Calculated properties

Crystal; Case; Method; Remark; Result
two-atom system of uncharged Ar and In in free space; head-on approach along the lowest potential curve found, at the stated c.m. energy; scalar-relativistic r²SCAN; not checked against measurements; "classical turning point at 1000 eV 0.588 Å; classical turning point at 3000 eV 0.3971 Å"
two-atom system of uncharged Nb and Hg in free space; head-on approach along the lowest potential curve found, at the stated c.m. energy; scalar-relativistic ωB97M-V; not checked against measurements; "classical turning point at 1000 eV 0.735 Å; classical turning point at 3000 eV 0.536 Å"
two-atom system of uncharged He and Si in free space; head-on approach along the lowest potential curve found, at the stated c.m. energy; scalar-relativistic CCSD(T); not checked against measurements; "classical turning point at 1000 eV 0.1648 Å; classical turning point at 3000 eV 0.0822 Å"
two-atom system of uncharged H and Si in free space; head-on approach along the lowest potential curve found, at the stated c.m. energy; scalar-relativistic ωB97M-V; not checked against measurements; classical turning point at 1000 eV 0.1094 Å
two-atom system of uncharged Rb and Ba in free space; head-on approach along the lowest potential curve found, at the stated c.m. energy; scalar-relativistic r²SCAN; not checked against measurements; "classical turning point at 1 eV 2.846 Å; classical turning point at 3 eV 2.436 Å; classical turning point at 10 eV 2.023 Å; classical turning point at 30 eV 1.659 Å; classical turning point at 100 eV 1.286 Å; classical turning point at 300 eV 0.971 Å"
an isolated pair of neutral Ti and Au atoms; lowest electronic state found, head-on collision, by centre-of-mass energy; scalar-relativistic Hartree-Fock; not checked against measurements; "classical turning point at 1 eV 2.053 Å; classical turning point at 3 eV 1.933 Å; classical turning point at 10 eV 1.671 Å; classical turning point at 30 eV 1.393 Å; classical turning point at 100 eV 1.105 Å; classical turning point at 300 eV 0.868 Å"
two-atom system of uncharged O and Nb in free space; head-on approach along the lowest potential curve found, at the stated c.m. energy; scalar-relativistic ωB97M-V; not checked against measurements; "classical turning point at 1 eV 1.269 Å; classical turning point at 3 eV 1.237 Å; classical turning point at 10 eV 1.154 Å; classical turning point at 30 eV 1.019 Å; classical turning point at 100 eV 0.829 Å; classical turning point at 300 eV 0.644 Å"
two-atom system of uncharged Cr and Br in free space; head-on approach along the lowest potential curve found, at the stated c.m. energy; scalar-relativistic LDA; not checked against measurements; "classical turning point at 1 eV 1.702 Å; classical turning point at 3 eV 1.638 Å; classical turning point at 10 eV 1.491 Å; classical turning point at 30 eV 1.285 Å; classical turning point at 100 eV 1.023 Å; classical turning point at 300 eV 0.793 Å"